DFT results

Cd2Br3F [C2/m]
functional: r2SCAN+rVV10 shifted to the HSE06 gap
long-wavelength index of refraction: 1.84
high-frequency dielectric constant: 3.40
optical constant n at 589 nm: 1.89
zero-frequency electronic birefringence Δn(0): 0.018
birefringence (λ = 589 nm): 0.021
Abbe number Vd: 28

Ag2S [Cmcm]
functional: r2SCAN shifted to the HSE06 gap
long-wavelength index of refraction: 2.77
high-frequency dielectric constant: 7.65
optical constant n at 589 nm: 3.10
zero-frequency electronic birefringence Δn(0): 0.220
birefringence (λ = 589 nm): 0.399
direct absorption onset at α = 1 μm⁻¹: 2.27 eV
experiment: Ag2S (P21/c): refractive index 3.55 (at 589 nm, only one index listed)

Li4MnH6 [No. 229]
functional: r2SCAN shifted to the HSE06 gap
long-wavelength index of refraction: 1.80
high-frequency dielectric constant: 3.25
optical constant n at 589 nm: 1.85
direct absorption onset at α = 1 μm⁻¹: 3.42 eV
calculated absorption threshold measured from the band-gap energy: 0.76 eV
direct absorption onset at α = 10 μm⁻¹: 5.64 eV

GaS2 [No. 2]
functional: r2SCAN+rVV10 shifted to the HSE06 gap
long-wavelength index of refraction: 2.34
high-frequency dielectric constant: 5.46
optical constant n at 589 nm: 2.46
zero-frequency electronic birefringence Δn(0): 0.249
birefringence (λ = 589 nm): 0.242
direct absorption onset at α = 1 μm⁻¹: 2.43 eV

RbK2LaF6 [R3]
functional: r2SCAN shifted to the HSE06 gap
long-wavelength index of refraction: 1.40
high-frequency dielectric constant: 1.97
optical constant n at 589 nm: 1.41
zero-frequency electronic birefringence Δn(0): 0.002
birefringence (λ = 589 nm): 0.003
Abbe number Vd: 86

K3Pm3NpS8 [R-3m]
functional: r2SCAN+rVV10 shifted to the HSE06 gap
long-wavelength index of refraction: 2.05
high-frequency dielectric constant: 4.21
optical constant n at 589 nm: 2.12
zero-frequency electronic birefringence Δn(0): 0.140
birefringence (λ = 589 nm): 0.164
Abbe number Vd: 22

CuPtO2 [Pmna]
functional: r2SCAN shifted to the HSE06 gap
long-wavelength index of refraction: 2.75
high-frequency dielectric constant: 7.54
optical constant n at 589 nm: 3.05
zero-frequency electronic birefringence Δn(0): 0.178
birefringence (λ = 589 nm): 0.268
direct absorption onset at α = 1 μm⁻¹: 2.85 eV

Sc2V3O8 [No. 2]
functional: r2SCAN+U shifted to the HSE06 gap
long-wavelength index of refraction: 2.37
high-frequency dielectric constant: 5.59
optical constant n at 589 nm: 3.22
zero-frequency electronic birefringence Δn(0): 0.430
birefringence (λ = 589 nm): 2.075
direct absorption onset at α = 1 μm⁻¹: 2.02 eV

KMg(NH)(NH2) [No. 62]
functional: r2SCAN shifted to the HSE06 gap
long-wavelength index of refraction: 1.67
high-frequency dielectric constant: 2.80
optical constant n at 589 nm: 1.71
zero-frequency electronic birefringence Δn(0): 0.024
birefringence (λ = 589 nm): 0.032
Abbe number Vd: 23

Sr2CdAsP [No. 36]
functional: r2SCAN+rVV10 shifted to the HSE06 gap
long-wavelength index of refraction: 2.91
high-frequency dielectric constant: 8.46
optical constant n at 589 nm: 3.47
zero-frequency electronic birefringence Δn(0): 0.054
birefringence (λ = 589 nm): 0.074
direct absorption onset at α = 1 μm⁻¹: 1.62 eV

CdTh2N2Se2 [No. 137]
functional: r2SCAN shifted to the HSE06 gap
long-wavelength index of refraction: 2.69
high-frequency dielectric constant: 7.26
optical constant n at 589 nm: 2.92
zero-frequency electronic birefringence Δn(0): 0.041
birefringence (λ = 589 nm): 0.069
direct absorption onset at α = 1 μm⁻¹: 2.47 eV

C7H3N3O4 [No. 60]
functional: r2SCAN+rVV10 shifted to the HSE06 gap
long-wavelength index of refraction: 1.90
high-frequency dielectric constant: 3.61
optical constant n at 589 nm: 1.99
zero-frequency electronic birefringence Δn(0): 0.549
birefringence (λ = 589 nm): 0.632
Abbe number Vd: 13